According to Boltzmann equation in r2SCAN, with Be's mass set to 65.4, the zinc beryllium sulfide Zn3BeS4 (space group P-43m, cubic) (temperature: 300, mass of: Be, mass: 65.4) has an average lattice thermal conductivity at room temperature (BTE, r2SCAN) with the atomic mass of one element changed of 25.09 W/(m·K), a r2SCAN Boltzmann-transport lattice thermal conductivity κ_l along the best-conducting direction at room temperature after mass substitution on one element of 25.09 W/(m·K), a lattice thermal conductivity along the least conductive direction at room temperature (BTE, r2SCAN, one element's atomic mass modified) of 25.09 W/(m·K), a r2SCAN-BTE phonon thermal conductivity anisotropy factor (highest/lowest direction) at room temperature after changing the atomic mass of one element of 1.00, an orientationally averaged lattice thermal conductivity κ_l at room temperature with monoisotopic elements and mass substitution on one species (Peierls–Boltzmann equation, r2SCAN) of 26.28 W/(m·K) and an average frequency-normalised phonon broadening at room temperature from Boltzmann transport in r2SCAN with a modified mass for one element of 1.48 %.